According to r²SCAN+rVV10, a surface O atom (bonded to 3 Hf, and to Hf of the adsorbate; 1.3 Å below the adsorbate-free surface's top heavy atom) beside the adsorbed product of the step O-H* + Hf(OMe)4 → O-Hf(OMe)3* + MeOH on hydroxylated monoclinic HfO2(-111), with 2.3 terminal OH and 2.3 bridging OH per nm² (coverage 0.76 per nm²) (remark: the product may have lower forms) has a minimum O–Hf bond length of 2.21 angstrom, a d_max(O–Hf) of 2.27 angstrom and an O–Hf bond length to the adsorbate of 2.13 angstrom.